ScInTe3 (space group Cmc21) by a calculation of effective masses (r2SCAN on HSE06+D3's structure, without spin-orbit coupling) => lightest principal electron mass 0.21 m_e, electron density-of-states effective mass 2.27 m_e, splitting between the lowest and next conduction bands at the conduction band minimum 0.00 eV, minimum CB to CB+1 separation ΔE_min around the CBM 0.00 eV, energy of the lowest opposite-spin conduction state above the conduction band minimum 0.00 eV, average hole effective mass 0.46 m_e
SnAg2Te2Se (100) surface (space group Cmc21) by r2SCAN+rVV10 => γ_surf 0.24 J m⁻²
ScBa5O6 (space group C2/m) by phonons alone in r2SCAN, at 300 K => r2SCAN electron mean free path at 300 K, including any spin-orbit correction 6.7 nm, phonon-limited electrical resistivity at 300 K (r2SCAN, including any spin-orbit correction) 66.22 μΩ-cm
AlY2Ge3 (103) surface (space group Pnma) by PBEsol => work function φ 3.49 eV
PbZn2SiAs4 (space group I-4) by Boltzmann equation in r2SCAN => off-diagonal fraction κOD/κL at 300 K (BTE, r2SCAN) 0.81 %, lattice thermal conductivity anisotropy ratio κ_max/κ_min at 300 K (BTE, r2SCAN) 1.15, smallest eigenvalue of the κL tensor at 300 K (r2SCAN-BTE) 8.03 W/m-K, mean phonon Γ/ω at 300 K (r2SCAN BTE) 0.84 %, directionally averaged lattice thermal conductivity κL at 300 K from the r2SCAN phonon BTE 8.86 W/m-K
TaAgRb2S4 (space group Fddd) by HSEsol, of the electrons alone, at long wavelengths => birefringence magnitude 0.254, index of refraction (n) 1.932
Li2Si2O5 (space group Ccc2) by r2SCAN => ρ_calc 2.46 g/cm3, E_hull (compound itself excluded from the hull) -2 meV atom⁻¹, E_coh 5.80 eV/atom [measured: density = 2.454 g/cm³ (orthorhombic)]
chalcopyrite BeSnAs2 (space group I-42d), (112) surface by r2SCAN+rVV10 => γ_surf 1.02 J m⁻²
Hf3KTe6 (space group P-3m1) by r2SCAN => modulus of rigidity (G) 17 GPa, modulus of elasticity in tension 42 GPa
Mg13Sc3 (space group Amm2) by r2SCAN => V/N 22.8 A^3/atom
Ti4Sr3BaO12 (space group P4/mmm) by r2SCAN+rVV10 => V/N 12.0 A^3/atom
Au4Mn (301) surface (space group I4/m) by r2SCAN => work function φ 4.66 eV
TmYO3 (space group C2) by r2SCAN (remark: 4f moments left out) => net magnetization 0.00 μB per atom
InMgSc (space group P-62m) by r2SCAN+rVV10 => ωp,mid/ωp,max (principal values) 0.69, fraction of incident solar radiation absorbed by a flat surface 41 %, light transmittance τv of a layer of thickness 200 nm under daylight illumination 0.00 %, localized surface plasmon resonance quality factor −ε1/ε2 at 555 nm 0.34, optical reflectivity at a wavelength of 555 nm 59 %, polarization contrast in reflectance at 555 nm 12 points
MnMgGe2O6 (space group R3) by r2SCAN+U => E_f -2.21 eV/atom
CoTaB2 (001) surface (space group Pnma), treated as non-magnetic by r2SCAN => work function φ 4.81 eV